Simulation summary

Task: estimate the PET-MAD-S 1.6+D3(BJ) (machine-learned potential) result for NbTa3As3P (#5) (biaxially strained by +1.6% in the (001) plane).
Answer: strain energy 9.869 meV atom⁻¹ and average in-plane normal stress (+ tensile, − compressive) 5.751 GPa

Q: What does PET-OMAD-S (machine-learned potential) give for YScInN3 (P-3m1) (P-3m1 order with 0% unlike pairs)?
A: The volume per atom is 13 Å^3/atom.

Task: estimate the DFT-LDA result for B20 manganese monosilicide (#198) (biaxially strained by -1% in the (001) plane).
Answer: magnetic moment per atom 0.4 μ_B/atom
Experimentally, unstrained MnSi (P213) has a saturation moment per atom of 0.2 μB (magnetization measurement).

Task: estimate the DFT (PBEsol) result for SnGe4SSe4 (#12) (biaxially strained by +1.5% in the (001) plane).
Answer: strain energy 3.862 meV atom⁻¹ and average in-plane normal stress (+ tensile, − compressive) 1.926 GPa

Q: What does DFT (PBEsol) give for Rh2O3(II)-type indium oxide?
A: The calculated E_gap is 0.9 eV.
Measurements on In2O3 (Ia-3) find a band gap of 2.6 eV (298 K, indirect).

Q: What does DFT (PBEsol) give for R8 germanium (#148)?
A: The density is 5.883 g/cm³, the mean distance to the closest neighbouring atom is 2.480 angstrom, the a-axis lattice constant is 9.851 angstrom, the c-axis length is 5.854 angstrom and the Ge-site bond length averaged over the 4 nearest neighbours is 2.489 angstrom.
In experiments on Ge (diamond cubic, Fd-3m), the density is 5.323 g/cm³ (293 K).

Q: What does DFT (PBEsol) give for Al2InAs2P (#156)?
A: The elastic stiffness coefficient c13 is 38.13 GPa, the elastic stiffness coefficient c33 is 134.6 GPa, the elastic stiffness coefficient c44 is 32.05 GPa, the Poisson's ratio (Voigt–Reuss–Hill average) is 0.279, the HV (empirical estimate) is 5.515 GPa and the longitudinal sound velocity vl (polycrystalline) is 5.393 km/s.

Task: estimate the DFT (PBE) result for CsAlSeTe (Fmmm) (+3% uniaxial strain along [010], other dimensions held) (remark: doubtful).
Answer: harmonic mean of the directional hole effective masses 0.640 m_0

Q: What does DFT (PBE) give for Al4Sr (#139)?
A: The a-axis lattice constant is 4.464 angstrom, the c-axis length is 11.25 angstrom, the density is 2.897 g/cm³ and the mean distance to the closest neighbouring atom is 2.807 angstrom.
In the lab, it shows a = 4.46 Å (BaAl4 type (D1_3), X-ray diffraction) and a density of 2.948 g/cm³ (X-ray density).

Q: What does revPBE give for PbHfO3 (lead hafnate) (#99) (remark: doubtful: it includes the strain energy of another functional's geometry)?
A: The formation energy per atom is -2.4 eV per atom.

Q: What does r2SCAN meta-GGA give for SnSiO4 (#9) (uniaxial strain ε = +2.4% along [010])?
A: The a-axis lattice constant is 9.575 angstrom, the b is 5.152 angstrom, the c-axis length is 8.909 angstrom, the density is 3.487 g/cm³, the mean distance to the closest neighbouring atom is 1.671 angstrom and the minimum first-shell distance around Si is 1.608 angstrom.

Task: estimate the r2SCAN meta-GGA result for Hg6SeTe5 (Cmmm).
Answer: volume per atom 28 Å^3/atom

Task: estimate the DFT (PBEsol) result for Sn2Ag3Au3 (#25) (pressurized to 2.5 GPa).
Answer: calculated E_gap 0.0 eV

Task: estimate the MACE-MPA-0 (machine-learned potential) result for InYO2Se (#10) (pressurized to 10 GPa).
Answer: volume per atom 18 Å^3/atom

Q: What does r2SCAN meta-GGA give for PdRbCsBr5F (#44)?
A: The volume per atom is 32 Å^3/atom.

Task: estimate the PBE0@PBE result for AlGaSb2 (#156).
Answer: calculated lowest direct band-gap energy E_dir 1.341 eV